DFT results

Calculations on ordered ZnTe$_{0.75}$Se$_{0.25}$ (P$\bar{4}$3m, cubic) with B1WC yield a theoretical band gap of 1.90 eV.
With mBEEF, we obtain for Zn$_2$BaSiGe (Imm2, orthorhombic) (using the BaZn$_2$AlGe cell parameters) a density of states within about 0.2 eV of the Fermi level of 0.225 states/eV per atom.
With r2SCAN, we obtain for AuSr$_2$O$_2$Br (R$\bar{3}$m, rhombohedral) a lowest optical phonon at the zone centre (negative if imaginary) of 53.23 cm⁻¹, a mean electronic relative permittivity of 3.662, a long-wavelength refractive index (mean over directions) of 1.914 and a birefringence (extraordinary less ordinary index) of 0.002.
Calculations on Cs$_{3}$TaSeTe$_{3}$ (R3m, rhombohedral) with r2SCAN (remark: without LO-TO splitting) yield a highest zone-center phonon of 284 cm-1.
Calculations on Ta$_2$La$_4$Na$_2$S$_{11}$O (P1, triclinic) (6 GPa) with r2SCAN yield a longest distance from La to its first shell of neighbours of 3.172 Å and a change in volume of -8.756 %.
Calculations on Ti7Au (P4/mmm) with PET-OMAD-S (machine-learned potential) (remark: doubtful: it relaxed to a cell whose proportions differ from the given one's by over 8%) yield a formation energy of -0.12 eV/atom.
With r2SCAN, we obtain for Au$_4$PdY (R3m, rhombohedral) (remark: without LO-TO splitting) a highest zone-center phonon of 250 cm-1.
With B1WC, we obtain for ZnAl$_2$GeN$_4$ (I$\bar{4}$, tetragonal) a theoretical smallest direct gap of 4.015 eV.
Calculations on ordered PbSe$_{1.25}$S$_{0.75}$ (Cm, monoclinic) with PBEsol yield a formation energy of 0.00 eV/atom.
Calculations on Pd$_3$ScZn$_2$ (P4/mmm, tetragonal) with BEEF-vdW yield a volume of 16.0 Å³/atom.
Calculations on SnAg$_2$MgS$_4$ (P$\bar{4}$2m, tetragonal) with r2SCAN yield a volume of 23.8 Å³/atom.
With HSE06, we obtain for Mo4S7Te (R3m) (remark: doubtful: the run may have ended in a false, metastable or unconverged electronic or spin state) a density of states within about 0.4 eV of the Fermi level of 0.498 states/eV per atom.
Calculations on RhNb (Cmmm, orthorhombic) with HSE06 yield a density of states within about 0.2 eV of the Fermi level of 0.677 states/eV per atom and a mean Fermi velocity of 4.427 10⁵ m/s.
Calculations on Zr2TiMnAl3 (P6mm) with LDA+SOC yield a theoretical band gap of 0.00 eV.
Calculations on InPd$_5$ (R32, rhombohedral) with r2SCAN yield a theoretical band gap of 0.00 eV.
Calculations on CuMn (P4/mmm, tetragonal) (using the MnPd cell parameters) with r2SCAN yield a magnetic moment of 0.00 μB/atom.
With HSE06, we obtain for Cs4BeSb2 (R-3m) a theoretical smallest direct gap of 1.781 eV, a hole mass (harmonic mean over directions) of 1.301 m_e, a shear modulus (Hill average) of 4.57 GPa, a Young's modulus (Hill average) of 12.05 GPa, an elastic constant C11 of 18.08 GPa and an elastic constant C12 of 8.45 GPa.
Calculations on ZnCu$_2$SiSe$_2$Te$_2$ (Fmm2, orthorhombic) (+2% strain along [001], no Poisson relaxation) with HISS yield a theoretical band gap of 1.36 eV.
Calculations on MgCd$_2$Se$_2$Te (Immm, orthorhombic) with r2SCAN yield a formation energy of -0.78 eV/atom.
With PBEsol, we obtain for pyrite-type GeN$_2$ (Pa$\bar{3}$, cubic) (+0.5% biaxial strain parallel to (001)) a static dielectric constant of 16.1.
With HSE06, we obtain for Al$_3$CoY$_2$ (Cm, monoclinic) a formation energy of -0.37 eV/atom.
With HSE06, we obtain for stannite SnZnAg$_2$S$_4$ (+0.5% biaxial strain parallel to (110)) a volume of 23.4 Å³/atom.
Calculations on PbCdBr2I2 (C2/m) (+3.38% shear strain between [010] and [001]) with evGW0@r2SCAN yield a theoretical smallest direct gap of 4.185 eV.
Calculations on AlNiMoW (F$\bar{4}$3m, cubic) with PBEsol yield a lowest optical phonon at the zone centre (negative if imaginary) of 160.1 cm⁻¹.
Calculations on Lu$_2$S$_2$Te (P$\bar{3}$m1, trigonal) with r2SCAN yield a density of 7.150 g/cm³, a mean distance to the nearest neighbour of 2.753 Å, a lattice constant a of 4.370 Å, a lattice constant c of 7.606 Å and a mean distance from the Lu site to its 4 nearest neighbours of 2.666 Å.
With HSE12, we obtain for HfTiN2O (I4mm) a theoretical smallest direct gap of 2.922 eV.
With rVV10, we obtain for GeAs$_2$S$_4$ (R$\bar{3}$m, rhombohedral) an electron effective mass of 0.23 m_e.
With HSE06, we obtain for AgSn5 (Cmmm) (remark: doubtful: it relaxed to a cell whose proportions differ from the given one's by over 8%) a lowest optical phonon at the zone centre (negative if imaginary) of -26.06 cm⁻¹.
Calculations on Nb3Rh (Pm-3n) with optPBE-vdW yield a formation energy of -0.28 eV/atom.
Calculations on PtSnZrS$_6$ (P3m1, trigonal) (+0.75% shear deformation between [11$\bar{2}$0] and [1$\bar{1}$00]) with HSE06+D3(BJ) (remark: without LO-TO splitting) yield a highest zone-center phonon of 384 cm-1.
With PBEsol, we obtain for Y2O2Se (P-3m1) (+2.4% biaxial strain in the (0001) plane) a volume of 17.4 Å³/atom.
With DD-r2SCANH, we obtain for Zr$_3$GeO$_8$ (P$\bar{4}$3m, cubic) a theoretical band gap of 6.42 eV.